Compound & Case & Method & Remark & Result \\
\hline
amorphous InGaZnO4 & Zn atom (with a share of the trapped electrons; neighbours O at 1.94, 2.00 and 2.36 Å; nearest metal Ga at 2.42 Å; 1.54 Å from the defect) at an O vacancy (charge 0; the missing O was bonded to 1 Ga and 3 Zn; nearest metals Ga at 1.5 Å, Zn at 1.5 Å, Zn at 2.6 Å, Zn at 2.7 Å and Ga at 3.6 Å) & r²SCAN & such values missed their lab check; a learned potential made the glass & quadrupole coupling C_Q of ⁶⁷Zn 26.3 MHz; field-gradient asymmetry η 0.45 \\
amorphous indium zinc oxide with an atomic In:Zn ratio of 1:2 & Zn atom (bonded to 4 O; 3.60 Å from the defect) (the higher in coupling of 2 such) at an O vacancy holding one H (charge -1; as H on metal; the missing O was bonded to 1 In and 3 Zn; nearest metals In at 1.9 Å, Zn at 1.9 Å, Zn at 2.3 Å, Zn at 2.4 Å and Zn at 3.6 Å) & HSE06 on r2SCAN geometries & such values missed their lab check; a learned potential made the glass; it may ionize in a larger cell; metals trap two of the electrons, and in HSE06 such forms are almost never as stable as charge +1 & quadrupole coupling C_Q of ⁶⁷Zn 29.9 MHz \\